| Crystal | Symmetry | System | Functional | Result |
|---|---|---|---|---|
| CoNi3Cu4 | I4/mmm | under 15 GPa pressure | DFT (PBEsol) | net spin moment 0.31 μB/atom |
| Ca2TiO4 | P4122 | [001] axis strained by +1.5%, remaining dimensions unchanged | HSE06 hybrid DFT | calculated minimum direct band gap 4.913 eV; strain energy 0.890 meV atom⁻¹; σ (uniaxial, tension positive) 1.861 GPa |
| CuPtNiGa | P4/nmm | with the lattice vectors of PtAuNiGa | HISS | electronic DOS in a window of about ±0.2 eV centered on the Fermi energy 0.285 states/eV per atom |
| CuCoC4N4Se4 | I-4 | - | DFT (PBEsol) | E_f 0.41 eV/atom |
| cubic PbZrO3 | - | - | RPA@r2SCAN | E_f -2.64 eV/atom |
| SrTlO6Cl | P312 | - | DFT (PBEsol) | lowest ω_opt(Γ) (< 0 if imaginary) -39.76 cm-1 |
| Ta2Si5C4Ge3 | R3m | under 1 GPa pressure | DFT (PBEsol) | electronic DOS in a window of about ±0.4 eV centered on the Fermi energy 0.393 states/eV per atom |
| C2H8ClNOGe | P-1 | under 4.5 GPa pressure | HSE06+D3 | volume 8.7 Å3/atom |